{"formula": "monoclinic CsH2PO4", "sg": "P21/m", "case": "neutral Cs vacancy, pure-element reservoirs, 32-atom supercell", "xc": "MS2", "remark": "doubtful: it includes the strain energy of another functional's geometry", "formation energy [eV]": 5.32}
{"formula": "NbGe2", "sg": "P3212", "case": "neutral Nb-on-Ge antisite defect, 27-atom supercell, Ge-rich conditions", "xc": "PET-MAD-S 1.6 (machine-learned potential)", "formation energy [eV]": 1.92}
{"formula": "TaNb2MoAl12", "sg": "Pmmm", "case": "neutral Mo-on-Nb antisite, 32-atom cell, from the pure elements", "xc": "PBEsol", "formation energy [eV]": 0.73}
{"formula": "SnSi7C8", "sg": "Pm", "case": "neutral Si vacancy (site 1 of 7), pure-element reservoirs, 32-atom supercell", "xc": "PBE+D3(BJ)", "remark": "doubtful: it includes the strain energy of another functional's geometry", "formation energy [eV]": 7.37}
{"formula": "SiGe", "sg": "Cm", "case": "neutral Si vacancy (next to 2 Ge and 2 Si), 36-atom supercell, Si-rich conditions", "xc": "PET-OMat-S (machine-learned potential)", "formation energy [eV]": 2.97}
{"formula": "Ta2O5", "sg": "Cmmm", "case": "neutral O vacancy (site 2 of 3), Ta-rich chemical potentials, 28 atoms per supercell, biaxial ε∥ = -1% in (001)", "xc": "SevenNet-0 (machine-learned potential)", "formation energy [eV]": 1.79}
{"formula": "Zn5C2Te", "sg": "P31m", "case": "neutral Te-on-C antisite defect, biaxially strained by -2% in the (0001) plane (ordered-cell indices), supercell of 24 atoms, chemical potentials of the pure elements", "xc": "PBE", "formation energy [eV]": 0.52}
{"formula": "MgZnO2", "sg": "P3m1", "case": "neutral O vacancy (next to 4 Mg), pure-element reservoirs, 32-atom supercell", "xc": "LAK", "remark": "doubtful: it includes the strain energy of another functional's geometry", "formation energy [eV]": 6.81}